First-principles data

crystal; symmetry; system; theory; remark; result
amorphous In-Ga-Zn oxide (In:Ga:Zn = 10:1:1); -; "O atom (bonded to 3 In; 2.51 Å from the defect) (the higher in coupling of 2 such) at an O vacancy holding two H (charge 0; as two H on metals; the missing O was bonded to 3 In; nearest metals In at 1.7 Å, In at 2.3 Å, In at 2.3 Å, In at 3.1 Å and In at 3.6 Å)"; r²SCAN; "such values missed their lab check; a learned potential made the glass"; "¹⁷O quadrupolar coupling constant C_Q 4.80 MHz; η (EFG) 0.20"
an O dangling bond (backed by two Al) near the interface of amorphous Al2O3 on monolayer MoS2; -; 1.2 Å into the amorphous Al2O3 from interface 1; TASK; "one site in one model; the defect moves or rebonds away from this site; includes a wider rearrangement of the stack; not converged with the cell's size; its depth differs with its charge; the same calculation in HSE06 missed its lab check"; +1/-1 transition energy above the valence-band top of single-layer MoS2 0.29 eV
a 4-atom Mo cluster on monolayer WS2; -; unreacted with the surface; HSE06+D3(BJ)//r2SCAN+rVV10; "the same calculation in r2SCAN+rVV10 missed its lab check; the flat form isn't level"; energy of the heaped or upright form less the flat-lying form -0.19 eV
clean Cu2O(111); -; ordered monolayer of the phosphonic acid C7H9O3P (R-PO(OH)2 → RPO3H* + H*, R = benzyl, H* on a surface anion), 4.84 × 10¹⁴ molecules/cm², 3 per cell; rev-vdW-DF2; "not checked against measurements; a non-stoichiometric surface may be more stable; not every molecule is bonded to the surface; protons moved, so the layer isn't quite the equation's product; includes a rearrangement of the surface"; "reaction energy per molecule relative to the uncoated surface and gas-phase molecules (negative = favorable) -2.18 eV; monolayer formation energy per unit area from the uncoated surface and the gas (negative if favourable) -10.6 eV/nm²"
pristine MgO(100); -; "surface O atom (bonded to 5 Mg, and to Si of the adsorbate; 0.1 Å above the adsorbate-free surface's top heavy atom) beside reacted trisilylamine (rearranged), surface coverage 0.71 nm⁻²"; r2SCAN on r2SCAN+rVV10 geometries; other products may be lower; "net Bader charge of the oxygen atom in the ground state -1.67 e; Bader charge of O with the core hole (hole charge included) -0.97 e"
amorphous Si3N4 with 4.3 NH2 and 4.3 NH per nm²; -; "H2 adsorbed on a full inhibitor layer of butanoic acid (bound by nPrCOOH + NH2* → C4H7O2* + NH3; 4.3 per nm²), 1.16 nm² cell, gas at 10 Pa"; transition-state theory on optB88-vdW//r2SCAN+rVV10; "r2SCAN+rVV10 missed its lab check on layers' densities and losses; one patch of a glass that a learned potential made; the slab has a lower form"; log10 of the equilibrium fractional coverage by the intact molecule at 250 °C, ignoring reactions -7.2
ZrN; Fm-3m; Li migration by the vacancy mechanism, on Zr's site, paired with a vacancy of Zr; RPBE on r2SCAN geometries; not checked against measurements; impurity–vacancy binding energy (positive if attractive) 0.00 eV
wurtzite Al0.83Sc0.17N alloyed with Ga at 33.3% of the cation sites; -; stress-free, Al24Ga16Sc8N48 SQS supercell, one configuration; HSE; -; √(C33^D/ρ) 8.79 km/s
CH3OH* on Al/Sc-terminated Al3Sc(111); -; -; rev-vdW-DF2; -; "shortest O-Sc distance (adsorbate O, surface Sc) 2.25 Å; carbon–hydrogen bond length in the adsorbate 1.10 Å; carbon–oxygen bond length in the adsorbate 1.45 Å; oxygen–hydrogen bond length in the adsorbate 0.98 Å"
(110) facet of CsCl-type RuSi, Ru/Si-terminated, with adsorbed NH2; -; supercell area of 0.97 nm²; rev-vdW-DF2; not checked against measurements; ΔEf per adsorbate at 14.4 nm^-2 vs. NH3(g) and H2(g), mean 0.28 eV
regular silicon-silicon bond near the interface of SiO2 on Si0.75Ge0.25(001) biaxially strained to match silicon; -; 1.6 Å into the Si0.75Ge0.25 from interface 1, total charge 0, reaction: Si-Si + HF → Si-F + H-Si; RPBE; "one path at one site in one model; not checked against measurements"; "relative energy of the initial state (zero: separated neutral site and HF gas molecule) 0.15 eV; ETS − E(site⁰) − E(HF, gas) 2.08 eV"
gas-phase dissociative electron attachment e⁻ + AlMe(SMe) → AlMe + SMe⁻; -; -; ωB97M-V//ωB97X-D3(BJ); not checked against measurements; thermodynamic threshold (T = 0 K) 0.38 eV
bond scission of adsorbed CH3NC(CH3)NC that gives CH2NC(CH3)NC* and H* on nickel (111); -; -; harmonic transition-state theory on r2SCAN+rVV10//rev-vdW-DF2; the same calculation in rev-vdW-DF2 missed its lab check on barriers; "decadic logarithm of the forward rate coefficient in s⁻¹ at 200 °C 5.2; decadic logarithm of the forward rate coefficient in s⁻¹ at 300 °C 6.5; decadic logarithm of the forward rate coefficient in s⁻¹ at 400 °C 7.4; log10(k_rev/s⁻¹) at 300 °C, per site at unit coverages 7.3"
single gas-phase pair of neutral Na and K atoms; -; unrestricted formalism, lowest electronic state obtained; scalar-relativistic MP2; unlike r2SCAN's; N↑ − N↓ at 0.7 Å separation 0.00
amorphous In-Ga oxide (In:Ga = 1:2); -; "Ga atom (neighbours O at 1.87, 1.90, 1.93, 1.98 and 2.02 Å; nearest metal Ga at 2.86 Å; 4.14 Å from the defect) at an O vacancy (charge +1; the missing O was bonded to 2 Ga; nearest metals Ga at 1.7 Å, Ga at 1.9 Å, Ga at 2.6 Å, In at 3.3 Å and In at 3.6 Å)"; r²SCAN; "not checked against measurements; a learned potential made the glass; this method's Ga and In couplings were 30 to 70% too small in two measured radicals; the isotropic part lacks core polarization; this form is never the stable one in HSE06"; "a_iso for ⁶⁹Ga 37.6 MHz; ⁶⁹Ga hyperfine tensor principal component with the smallest absolute value 35.1 MHz; ⁶⁹Ga hyperfine coupling Ayy (intermediate-magnitude principal value) 35.4 MHz; ⁶⁹Ga hyperfine coupling Azz (largest-magnitude principal value) 42.4 MHz"
In in place of one Al atom 2.7 Å below the Al-terminated γ-TiAl(110) surface; -; indices of the four-atom cell; RPBE on rescaled rev-vdW-DF2 geometries; the same calculation in rev-vdW-DF2 missed its lab check on pure metals; "energy change on replacing one aluminum atom with indium drawn from gaseous InH3 less 3/2 H2, the removed atom going to solid aluminum -1.01 eV; E_seg (vs. equivalent site 5.5 Å deep, negative when this site is preferred) -0.02 eV"
bare Cu(111) surface; -; reaction Co(CO)3(NO) → O* + C3CoNO3*, surface cell area 0.88 nm²; rev-vdW-DF2//r2SCAN+rVV10; not checked against measurements; reaction energy with the products still adsorbed and the surface annealed, referenced to the separated reactants -1.19 eV
indium zinc oxide (amorphous, 1 In per 3 Zn); -; "O atom (bonded to 3 In and 1 Zn; 3.58 Å from the defect) at an O vacancy holding two H (charge 0; as two H on metals; the missing O was bonded to 1 In and 3 Zn; nearest metals Zn at 2.1 Å, Zn at 2.1 Å, Zn at 2.3 Å, In at 2.3 Å and Zn at 3.2 Å)"; HSE06 on r2SCAN geometries; "such values missed their lab check; a learned potential made the glass"; ¹⁷O quadrupolar coupling constant C_Q 3.44 MHz
gas-phase reaction MoH2Cp2 + SiH3NHSiH3 → MoH(N(SiH3)2)Cp2 + H2; -; "second reactant: a molecular model of an imide bridge; surface modeled: silicon nitride"; r2SCAN-D4//ωB97X-D3(BJ); not checked against measurements; singlet TS enthalpy relative to isolated reactants (T = 298 K) 212.9 kJ/mol
gaseous ZnCl2(py); -; name: dichloro(pyridine)zinc; B2GP-PLYP-D3(BJ)//ωB97X-D3(BJ); not checked against measurements; "ionization energy without geometry relaxation 10.40 eV; AIE 9.51 eV; vertical electron affinity 0.46 eV; adiabatic electron affinity 0.96 eV; negative-ion vertical detachment energy 1.25 eV"
Si dangling bond (backed by two N and one O) with added O near the interface of SiO2 on Si3N4; -; in the amorphous Si3N4, 0.7 Å away from interface 2; HSE; "one site in one model; shallow levels aren't counted; a lower structure may be missing; the passivant also bonds to other atoms; probably a metastable form"; q(EF = E_CBM), a-Si3N4 -1 e
gas-phase reaction Hf(NEtMe)4 → Hf(NEtMe)3 + NEtMe; -; -; r2SCAN-D4//PBE0-D3(BJ); not checked against measurements; bond strength as the dissociation enthalpy at T = 298 K 363.4 kJ/mol
free-standing (111) slab of monoclinic (P21/c) ZrO2 with 5 cation layers; -; double-sided H2O adsorption, 6 per side per 49 Å² cell; one-shot HSE06 on r2SCAN+rVV10 orbitals and geometries; the same calculation in r2SCAN+rVV10 missed its lab check; "surface energy σ (mean of both faces, relative to the crystal and free H2O at 0 K) -0.44 J/m²; energy of adsorption on the initially bare film, per H2O (negative when energetically favoured) -0.866 eV"
tetragonal (P42/nmc) phase of ZrO2 doped with La on 6.25% of cation sites, with 1.56% of the O sites vacant for charge compensation; -; polar-phase (111) in-plane lattice, ε∥ = 0%, this phase in its lowest-energy epitaxial orientation, single quasirandom Zr30La2O63 supercell; r2SCAN+rVV10; not checked against measurements; calculated E_gap (counting any defect levels) 4.38 eV